Calculations on CoNi₂Hg [No. 123] with PET-OMat-S (machine-learned potential) yield a G_Hill of 44.66 GPa, a Hill-averaged Young's modulus of 121.4 GPa, an elastic tensor component C11 of 197.6 GPa, an elastic tensor component C12 of 115.9 GPa, an elastic tensor component C13 of 128.7 GPa and an elastic tensor component C33 of 158.9 GPa. With PET-OMat-S (machine-learned potential), we obtain for Ti2Pt2In [P4/mbm] a G_Hill of 55.35 GPa, a Hill-averaged Young's modulus of 147.8 GPa, an elastic tensor component C11 of 219.0 GPa, an elastic tensor component C12 of 135.4 GPa, an elastic tensor component C13 of 116.8 GPa and an elastic tensor component C33 of 184.6 GPa. With MACE-MPA-0 (machine-learned potential), we obtain for BaCa₅O₆ [No. 12] a G_Hill of 60.68 GPa, a Hill-averaged Young's modulus of 149.6 GPa, a Poisson's ratio from the Hill-averaged bulk and shear moduli of 0.232, a longitudinal sound speed in the polycrystalline material of 6.694 km s⁻¹, a transverse elastic wave velocity in the polycrystal of 3.952 km s⁻¹ and a Debye temperature from elastic constants of 523.5 K. Calculations on AuCu₂Li [No. 119] with PET-MAD-S 1.6 (machine-learned potential) yield a G_Hill of 38.05 GPa, a Hill-averaged Young's modulus of 101.4 GPa, an elastic tensor component C11 of 136.4 GPa, an elastic tensor component C12 of 86.62 GPa, an elastic tensor component C13 of 86.25 GPa and an elastic tensor component C33 of 120.5 GPa. Calculations on In2TeS4 [C2/m] with rev-vdW-DF2 yield a G_Hill of 11.12 GPa, a Hill-averaged Young's modulus of 28.18 GPa and a Poisson's ratio from the Hill-averaged bulk and shear moduli of 0.267. Calculations on ordered Cs₂MgSn₀.₅Si₀.₅ [No. 38] with PET-OMat-S (machine-learned potential) yield a G_Hill of 4.52 GPa, a Hill-averaged Young's modulus of 11.86 GPa, a Poisson's ratio from the Hill-averaged bulk and shear moduli of 0.313, a longitudinal sound speed in the polycrystalline material of 2.244 km s⁻¹, a transverse elastic wave velocity in the polycrystal of 1.172 km s⁻¹ and a Debye temperature from elastic constants of 109.0 K. Calculations on Ir₄N [No. 221] with MACE-MPA-0 (machine-learned potential) yield a G_Hill of 88.95 GPa, a Hill-averaged Young's modulus of 241.5 GPa, an elastic tensor component C11 of 458.4 GPa, an elastic tensor component C12 of 195.1 GPa, an elastic tensor component C44 of 68.08 GPa and a Poisson's ratio from the Hill-averaged bulk and shear moduli of 0.358. With PET-OMat-S (machine-learned potential), we obtain for MnAuAg [No. 107] a G_Hill of 22.55 GPa, a Hill-averaged Young's modulus of 63.04 GPa, an elastic tensor component C11 of 108.8 GPa, an elastic tensor component C12 of 108.4 GPa, an elastic tensor component C13 of 86.44 GPa and an elastic tensor component C33 of 147.2 GPa. Calculations on Sc₄Ru₃Pd [No. 141] with PET-MAD-S 1.6 (machine-learned potential) yield a G_Hill of 62.17 GPa, a Hill-averaged Young's modulus of 159.6 GPa, a largest normal-mode wavenumber at the simulation cell's Brillouin-zone center of 311.8 cm⁻¹, an energy difference ΔE with respect to the P4/mmm ordered configuration of -5.383 meV per atom, a Poisson's ratio from the Hill-averaged bulk and shear moduli of 0.283 and a longitudinal sound speed in the polycrystalline material of 5.279 km s⁻¹. Calculations on MgAg₅P [No. 123] with SevenNet-l3i5 (machine-learned potential) yield a G_Hill of 18.86 GPa, a Hill-averaged Young's modulus of 52.42 GPa, an elastic tensor component C11 of 104.1 GPa, an elastic tensor component C12 of 61.55 GPa, an elastic tensor component C13 of 69.49 GPa and an elastic tensor component C33 of 103.3 GPa. With SevenNet-0 (machine-learned potential), we obtain for ordered AgIn₀.₅Ga₀.₅O₂ [No. 164] a G_Hill of 28.32 GPa, a Hill-averaged Young's modulus of 78.63 GPa, an elastic tensor component C11 of 157.5 GPa, an elastic tensor component C12 of 82.89 GPa, an elastic tensor component C13 of 75.04 GPa and an elastic tensor component C33 of 314.3 GPa. With PET-OMat-S (machine-learned potential), we obtain for YMnPdGe₂ [No. 119] a G_Hill of 40.60 GPa, a Hill-averaged Young's modulus of 106.6 GPa, an elastic tensor component C11 of 142.8 GPa, an elastic tensor component C12 of 63.60 GPa, an elastic tensor component C13 of 71.18 GPa and an elastic tensor component C33 of 159.5 GPa. Calculations on Ru₄NiCu₅ [No. 156] with MACE-MPA-0 (machine-learned potential) yield a G_Hill of 78.32 GPa, a Hill-averaged Young's modulus of 206.4 GPa, an elastic tensor component C11 of 316.0 GPa, an elastic tensor component C12 of 154.6 GPa, an elastic tensor component C13 of 115.5 GPa and an elastic tensor component C33 of 302.6 GPa. Calculations on Ti₆Bi₂P [No. 189] with MACE-MPA-0 (machine-learned potential) yield a G_Hill of 56.73 GPa, a Hill-averaged Young's modulus of 145.7 GPa, an elastic tensor component C11 of 211.8 GPa, an elastic tensor component C12 of 93.44 GPa, an elastic tensor component C13 of 83.80 GPa and an elastic tensor component C33 of 119.2 GPa. With PET-OMAD-S (machine-learned potential), we obtain for ZrAuSn [No. 187] a G_Hill of 47.49 GPa, a Hill-averaged Young's modulus of 125.6 GPa, a relative energy vs. the Pnma polymorph of 23.04 meV per atom, a Poisson's ratio from the Hill-averaged bulk and shear moduli of 0.322, a longitudinal sound speed in the polycrystalline material of 4.023 km s⁻¹ and a transverse elastic wave velocity in the polycrystal of 2.060 km s⁻¹. With MACE-MPA-0 (machine-learned potential), we obtain for Ba₄ZnAg₂Al [No. 8] (remark: doubtful: it relaxed to a cell whose proportions differ from the given one's by over 8%) a G_Hill of 8.01 GPa, a Hill-averaged Young's modulus of 21.02 GPa, a largest normal-mode wavenumber at the simulation cell's Brillouin-zone center of 196.5 cm⁻¹, an E − E(Pmm2 order, 50% unlike pairs) of 1.931 meV per atom, a Poisson's ratio from the Hill-averaged bulk and shear moduli of 0.313 and a longitudinal sound speed in the polycrystalline material of 2.462 km s⁻¹. Calculations on La₂Mo₂C₃ [No. 12] with SevenNet-l3i5 (machine-learned potential) yield a G_Hill of 30.03 GPa, a Hill-averaged Young's modulus of 82.43 GPa, a Poisson's ratio from the Hill-averaged bulk and shear moduli of 0.372, a longitudinal sound speed in the polycrystalline material of 4.621 km s⁻¹, a transverse elastic wave velocity in the polycrystal of 2.084 km s⁻¹ and a Debye temperature from elastic constants of 270.3 K. Calculations on MoCoNiSi₆ [No. 44] with MACE-MPA-0 (machine-learned potential) yield a G_Hill of 70.37 GPa, a Hill-averaged Young's modulus of 184.9 GPa, a Poisson's ratio from the Hill-averaged bulk and shear moduli of 0.314, a longitudinal sound speed in the polycrystalline material of 7.098 km s⁻¹, a transverse elastic wave velocity in the polycrystal of 3.699 km s⁻¹ and a Debye temperature from elastic constants of 514.9 K. With PET-MAD-S 1.6 (machine-learned potential), we obtain for Ta₆ZrRu [No. 139] a G_Hill of 55.34 GPa, a Hill-averaged Young's modulus of 148.2 GPa, an elastic tensor component C11 of 231.6 GPa, an elastic tensor component C12 of 112.4 GPa, an elastic tensor component C13 of 118.7 GPa and an elastic tensor component C33 of 218.5 GPa. With PET-OMAD-S+D3(BJ) (machine-learned potential), we obtain for Hg₂PbSiP₄ [No. 82] a G_Hill of 28.27 GPa, a Hill-averaged Young's modulus of 75.26 GPa, an elastic tensor component C11 of 98.58 GPa, an elastic tensor component C12 of 61.24 GPa, an elastic tensor component C13 of 63.13 GPa and an elastic tensor component C33 of 95.23 GPa. Calculations on Mg₃InN₃ [No. 194] with PET-OMat-S (machine-learned potential) yield a G_Hill of 31.36 GPa, a Hill-averaged Young's modulus of 83.83 GPa, an elastic tensor component C11 of 125.0 GPa, an elastic tensor component C12 of 70.77 GPa, an elastic tensor component C13 of 41.13 GPa and an elastic tensor component C33 of 224.4 GPa. Calculations on CeCoNiP₂ [No. 129] with SevenNet-l3i5 (machine-learned potential) yield a G_Hill of 54.38 GPa, a Hill-averaged Young's modulus of 147.0 GPa, an elastic tensor component C11 of 236.3 GPa, an elastic tensor component C12 of 110.5 GPa, an elastic tensor component C13 of 134.3 GPa and an elastic tensor component C33 of 257.0 GPa. With MACE-MPA-0 (machine-learned potential), we obtain for LaLuAsBi [No. 160] a G_Hill of 34.09 GPa, a Hill-averaged Young's modulus of 86.11 GPa, an elastic tensor component C11 of 100.8 GPa, an elastic tensor component C12 of 35.14 GPa, an elastic tensor component C13 of 44.97 GPa and an elastic tensor component C33 of 92.95 GPa. Calculations on Al₂STe₂ [No. 44] with DFT-r2SCAN yield a G_Hill of 17.74 GPa, a Hill-averaged Young's modulus of 43.23 GPa, a Poisson's ratio from the Hill-averaged bulk and shear moduli of 0.218, a longitudinal sound speed in the polycrystalline material of 3.586 km s⁻¹ and a transverse elastic wave velocity in the polycrystal of 2.153 km s⁻¹.